Computed values

Task: estimate the r²SCAN result for the As PKA in GaInAs₂ (CuAu-ordered zinc blende lattice, site with 2 Ga and 2 In neighbours, 144-atom simulation cell at 0 K, 17.2 eV recoil launched along [-1 0.25 0.08], 41° from the nearest bond direction, its line passing 1.6 Å from the Ga atom 1.9 Å in front, single trajectory) (remark: not checked against measurements).
Answer: potential energy over the perfect crystal's (at the trajectory's highest frame) 13.81 eV